PBE+U run on CdMnNb2O7 (space group Ima2, No. 46) finished: unit-cell parameter a = 7.412 Å, b-axis lattice constant = 10.47 Å, unit-cell parameter c = 7.539 Å
DFT (LDA) run on MgGeO2 (space group Cmc21, No. 36), uniaxial [010] strain of +1.5% finished: effective mass of electrons = 0.40 m0
DFT-PBEsol run on Ce2TiO6 (space group P-3m1) finished: atomic volume = 11.8 Å^3/atom
DFT (LDA) run on α-germanium nitride, under biaxial strain of +1.5% in the (0001) plane finished: effective mass of electrons = 0.25 m0
SCAN run on Ba2Bi (space group I4/mmm) finished: calculated Eg = 0.00 eV
PBE+U run on Cs2Cr4O9 (space group P42/m, No. 84) finished: largest local magnetic moment (spin contribution) = 2.130 μ_B
PET-OMAD-S (machine-learned potential) run on InAl2P3 (space group Imm2, No. 44), fixed InAl2As3 cell finished: shear modulus (VRH average) = 35.33 GPa, Hill-averaged Young's modulus = 84.56 GPa
MACE-MPA-0 (machine-learned potential) run on Hg3S2Se (space group Cm) finished: bulk modulus B = 44 GPa
DFT-PBEsol run on 14H-silicon carbide (space group P3m1, No. 156), under biaxial strain of -1.6% in the (0001) plane finished: directionally averaged hole effective mass (harmonic mean) = 0.751 m0, average in-plane normal stress (+ tensile, − compressive) = -10.18 GPa [measured: unstrained SiC (phase not stated): hole mass = 1 m_e]
DFT-r2SCAN run on SnMgO2 (space group P4mm, No. 99) finished: calculated Eg = 1.77 eV
DFT-PBEsol run on tungsten diselenide, 2D sheet, under an in-plane biaxial strain of +0.5% (remark: without LO-TO splitting) finished: highest phonon wavenumber at q = 0 (without LO–TO splitting) = 308 1/cm
PET-OMat-S (machine-learned potential) run on Ba2RuTaO6 (space group P4/mmm, No. 123) finished: atomic volume = 13.8 Å^3/atom